Calculated properties

| compound | symmetry | theory | result |
|---|---|---|---|
| Zr3Ti3C4 | C2 | PBEsol | Debye characteristic temperature from elastic data 529.0 K |
| Y2PtAl3 | R-3m | PBEsol | average volume per atom 18.9 Å^3/atom |